First-principles data

amorphous SiO₂ with a surface OH density of 4.1 nm⁻², band of the Si-O stretch of OH bonded to Si (2 modes per cell) at the reacting site after the step O-H* + Si(nPr)(OMe)3 → O-Si(nPr)(OMe)2* + MeOH, A_cell = 1.5 nm² by rev-vdW-DF2 (remark: one small patch, and a learned potential made the glass; the product may have lower forms) → average bond length for the stretching mode 1.627 Å